DFT results

- Cs2NaAlF6 in Fm-3m, H_{F}, sublattice concentration 1/24: r²SCAN lattice constant a 8.600 Å, mean distance from the doped site to its nearest neighbour 1.725 Å, change in volume per atom 0.077 %
- Bi3Se4 in R-3m, Zr_{Bi} (site 2 of 2), sublattice concentration 1/12: BEEF-vdW density of states within about 0.4 eV of the Fermi level 0.531 states/eV per atom
- AgSnF6 in P-1, neutral Sn vacancy, 32-atom cell: r²SCAN mean outward shift of the defect site's first shell of neighbours 0.384 Å, largest shift of a host atom 0.683 Å
- Hf3Ta4NbC8 in P2/m, Sc_{Ta} (site 1 of 3), sublattice concentration 1/8: PBEsol substitution energy -0.25 eV